Task: estimate the r2SCAN+U result for V3O5F (P-1).
Answer: m_e* 1.70 m₀

Q: What does r2SCAN meta-GGA give for Ag7S2ClF2 (Imm2)?
A: The m_e* is 0.34 m₀.

Task: estimate the r2SCAN+rVV10 result for CsBiZnTe3 (Cmcm).
Answer: m_e* 0.13 m₀

Q: What does r2SCAN meta-GGA give for TbYAg2Se4 (Cmm2)?
A: The m_e* is 0.42 m₀.

Task: estimate the r2SCAN+rVV10 result for Rb2NpCl8 (P-1).
Answer: m_e* 14.00 m₀

Task: estimate the r2SCAN meta-GGA result for Ra3Y2MoO9 (P-3m1).
Answer: m_e* 1.40 m₀

Q: What does r2SCAN+U+rVV10 give for GdCrI6 (C2)?
A: The m_e* is 2.20 m₀.

Q: What does r2SCAN meta-GGA give for Hg2TcF6 (P-1)?
A: The m_e* is 0.76 m₀.

Task: estimate the r2SCAN+rVV10 result for In3SeF7 (P3m1).
Answer: m_e* 0.56 m₀

Q: What does r2SCAN+rVV10 give for KZnAs (P63/mmc)?
A: The m_e* is 0.10 m₀.

Q: What does r2SCAN meta-GGA give for SrNpIrO6 (P-31c)?
A: The m_e* is 11.00 m₀.

Q: What does r2SCAN meta-GGA give for TlY2PuO8 (Cmmm)?
A: The m_e* is 32.00 m₀.